{"compound": "Ni2F5", "space_group": "C2/c", "method": "a test of r²SCAN+U's magnetic order (no splitting calculated)", "mean altermagnetic splitting in HSE06 [eV]": 0.000}
{"compound": "RuTiO4", "space_group": "I4_1/a", "method": "a study of an altermagnet's splitting in HSE06 (with r²SCAN+U's k-mesh correction)", "remark": "from a coarse k-mesh", "mean altermagnetic splitting in HSE06 [eV]": 0.126}
{"compound": "BiMnO3H", "space_group": "Cc", "method": "hybrid DFT (HSE06)", "mean altermagnetic splitting in HSE06 [eV]": 0.058}
{"compound": "V3Ca2O5", "space_group": "P4_2/m", "method": "a test of r²SCAN's magnetic order (no splitting calculated)", "mean altermagnetic splitting in HSE06 [eV]": 0.000}
{"compound": "MoSrF4", "space_group": "I4/mcm", "method": "a test of r²SCAN+U's magnetic order (no splitting calculated)", "mean altermagnetic splitting in HSE06 [eV]": 0.000}
{"compound": "MnBaSbF", "space_group": "P4/nmm", "method": "a test of r²SCAN+rVV10's magnetic order (no splitting calculated)", "mean altermagnetic splitting in HSE06 [eV]": 0.000}
{"compound": "CoK5O2Se", "space_group": "P4/mmm", "method": "a test of r²SCAN+rVV10's magnetic order (no splitting calculated)", "mean altermagnetic splitting in HSE06 [eV]": 0.000}
{"compound": "Mn2VBr6", "space_group": "Pnnm", "method": "a study of an altermagnet's splitting in HSE06 (with r²SCAN+U+rVV10's k-mesh correction)", "remark": "from a coarse k-mesh", "mean altermagnetic splitting in HSE06 [eV]": 0.011}
{"compound": "Cu2CO3Br2", "space_group": "P2/c", "method": "a test of r²SCAN+rVV10's magnetic order (no splitting calculated)", "mean altermagnetic splitting in HSE06 [eV]": 0.000}
{"compound": "ScFeRb2O4", "space_group": "Pc", "method": "a test of r²SCAN+rVV10's magnetic order (no splitting calculated)", "mean altermagnetic splitting in HSE06 [eV]": 0.000}
{"compound": "CoIBr", "space_group": "I2_12_12_1", "method": "a study of an altermagnet's splitting in HSE06 (with r²SCAN+U's k-mesh correction)", "remark": "from a coarse k-mesh", "mean altermagnetic splitting in HSE06 [eV]": 0.077}
{"compound": "Zn2VO(PO4)2", "space_group": "I4cm", "method": "hybrid DFT (HSE06)", "mean altermagnetic splitting in HSE06 [eV]": 0.000}
{"compound": "MnVO5P", "space_group": "C2/c", "method": "a test of r²SCAN+rVV10's magnetic order (no splitting calculated)", "mean altermagnetic splitting in HSE06 [eV]": 0.000}
{"compound": "Tc2Y2O7", "space_group": "Fd-3m", "method": "a test of r²SCAN's magnetic order (no splitting calculated)", "mean altermagnetic splitting in HSE06 [eV]": 0.000}
{"compound": "cobaltkieserite (CoSO4·H2O)", "method": "a test of r²SCAN+U's magnetic order (no splitting calculated)", "mean altermagnetic splitting in HSE06 [eV]": 0.000}
{"compound": "VF4 (vanadium tetrafluoride)", "space_group": "P2_1/c", "method": "a study of an altermagnet's splitting in HSE06 (with r²SCAN+U's k-mesh correction)", "mean altermagnetic splitting in HSE06 [eV]": 0.013}